First-principles data

SbTe4 (P4/mcc)
functional: PET-OMAD-S (machine-learned potential)
formation energy from the elements: 0.04 eV/atom

cubic NaKO (F-43m)
functional: DFT (PBE)
formation energy from the elements: -1.02 eV/atom

monoclinic ScInSi2O7 (C2), +1% biaxial strain in the (010) plane
functional: SevenNet-l3i5 (machine-learned potential)
strain energy per atom: 1.812 meV/atom
average of the two in-plane principal stresses (tension taken as positive): 2.374 GPa

L12 NbCo3 (Pm-3m), at 7.5 GPa
functional: DFT (r2SCAN)
near-Fermi-level density of states (DOS, window half-width ≈ 0.2 eV): 0.750 states/eV per atom
average vF: 3.039 10⁵ m/s

orthorhombic PbSi2CGe2 (Imm2), on the lattice of SnSi2CGe2
functional: DFT (r2SCAN)
near-Fermi-level density of states (DOS, window half-width ≈ 0.2 eV): 0.261 states/eV per atom

AuInCl4 (C2/m)
functional: PET-OMAD-S+D3(BJ) (machine-learned potential)
average volume per atom: 23.7 A^3/atom

monoclinic Al5In3P2Bi2Sb4 (Cm)
functional: PET-OMat-S (machine-learned potential)
lowest zone-centre optic mode frequency (negative when imaginary): 23.73 cm^-1

rhombohedral NaAsNBr (R3m)
functional: DFT (PBEsol)
formation energy from the elements: -0.24 eV/atom

orthorhombic CuBiS2 (Pnma), +3.6% biaxial strain in the (001) plane
functional: PBEsol+U
conduction-band effective mass: 0.36 m_e

trigonal Ge5Si3 (P3m1)
functional: DFT (PBE)
lattice constant a: 3.978 Å
lattice parameter c: 13.05 Å
calculated density: 4.154 g cm⁻³
⟨dNN⟩: 2.426 Å
min. Si–1NN distance: 2.414 Å
distance from Si to its farthest first-shell neighbor: 2.437 Å

trigonal Zr5VC4 (P-3m1)
functional: DFT (PBEsol)
calculated density: 6.325 g cm⁻³
⟨dNN⟩: 2.218 Å
lattice constant a: 3.246 Å
lattice parameter c: 15.97 Å
d_avg (Zr site to first-shell neighbours): 2.256 Å

HfSiC2 (R3m), +1.5% uniaxial strain along [1-100]
functional: DFT (PBE)
lowest zone-centre optic mode frequency (negative when imaginary): 131.4 cm^-1
orientationally averaged electronic relative permittivity εr,∞: 11.75
isotropically averaged refractive index n(λ → ∞): 3.428

hexagonal hafnium diboride (HfB2) (P6/mmm), on the lattice of NbB2
functional: PET-OMat-S (machine-learned potential)
remark: without LO-TO splitting
highest optical phonon frequency at Γ: 818 cm^-1

HfTi3O8 (Cmmm), +1.5% biaxial strain in the (100) plane
functional: DFT (r2SCAN)
lattice constant a: 6.518 Å
b-axis length: 6.701 Å
lattice parameter c: 6.152 Å
calculated density: 5.563 g cm⁻³
⟨dNN⟩: 1.980 Å
min. Ti–1NN distance: 1.952 Å

thortveitite-type Mn2P2O7 (C2/m)
functional: hybrid DFT (HSE06)
largest on-site spin moment: 4.597 Bohr magnetons

Ca2NCl (R-3m), -3% uniaxial strain along [0001], other dimensions held
functional: DFT (PBEsol)
⟨dNN⟩: 2.522 Å
min. Cl–1NN distance: 2.867 Å
distance from Cl to its farthest first-shell neighbor: 2.867 Å

Li2HfWO6 (P4/m)
functional: hybrid DFT (HSE06)
calculated smallest direct gap: 3.694 eV

tetragonal BST50 (BaSrTi2O6) (P4/mmm), +0.75% uniaxial strain along [001]
functional: PET-OMAD-S (machine-learned potential)
lowest zone-centre optic mode frequency (negative when imaginary): -173.3 cm^-1

orthorhombic Sr2LaTaO6 (Pmm2)
functional: DFT (PBEsol)
calculated density: 5.751 g cm⁻³
⟨dNN⟩: 2.091 Å
lattice constant a: 3.982 Å
b-axis length: 7.822 Å
lattice parameter c: 5.480 Å
mean distance between the strontium site and the 6 closest atoms: 2.641 Å

monoclinic CsCuH4SO5 (Cm)
functional: MACE-MPA-0 (machine-learned potential)
formation energy from the elements: -1.26 eV/atom

tetragonal KGaCuAs2 (P-4m2)
functional: PET-OMAD-S (machine-learned potential)
remark: without LO-TO splitting
highest optical phonon frequency at Γ: 242 cm^-1

K2BiSbF12 (Cmmm), +3% uniaxial strain along [100]
functional: PBE+D3(BJ)
average volume per atom: 18.2 A^3/atom

tetragonal TaWAl6 (P4/mmm)
functional: PET-MAD-S 1.6 (machine-learned potential)
average volume per atom: 15.2 A^3/atom

Zr2N2O (I4/mmm)
functional: DFT (PBE)
ΘD (elastic): 391.0 K

InScN2 (P3m1), at 9 GPa
functional: DFT (LDA)
average volume per atom: 13.0 A^3/atom

tetragonal nickel titanium (TiNi) (P4/nmm)
functional: PET-OMat-S (machine-learned potential)
formation energy from the elements: -0.33 eV/atom
experimental value: TiNi (phase not stated): formation enthalpy -66.53 kJ/mol (298 K)

B1 hafnium mononitride
functional: PW91
near-Fermi-level density of states (DOS, window half-width ≈ 0.2 eV): 0.315 states/eV per atom
average vF: 10.58 10⁵ m/s

trigonal Ga2NP (P3m1)
functional: PET-MAD-S 1.6+D3(BJ) (machine-learned potential)
formation energy from the elements: -0.36 eV/atom

monoclinic MoRuPt4Si6 (Pm), +1.12% shear strain between [010] and [001]
functional: DFT (PBEsol)
near-Fermi-level density of states (DOS, window half-width ≈ 0.4 eV): 0.287 states/eV per atom
strain energy per atom: 0.712 meV/atom
shear stress σs: 1.418 GPa

tetragonal Al2PSb (P-4m2)
functional: DFT (PBE)
lattice constant a: 4.138 Å
lattice parameter c: 5.872 Å
calculated density: 3.413 g cm⁻³
⟨dNN⟩: 2.493 Å
min. Al–1NN distance: 2.446 Å
distance from Al to its farthest first-shell neighbor: 2.635 Å

Bi2SbTe3 (P-3m1), -2.4% biaxial strain in the (0001) plane, other dimensions held
functional: DFT (LDA)
near-Fermi-level density of states (DOS, window half-width ≈ 0.2 eV): 0.617 states/eV per atom

rhombohedral Hf2Ta3C5 (R-3m), +0.5% uniaxial strain along [1-100]
functional: RPBE
average volume per atom: 11.9 A^3/atom